Computed values

* ordered MoSe1.5Te0.5 (space group P3m1): PBE+D3(BJ) volume per atom 20.8 Å3/atom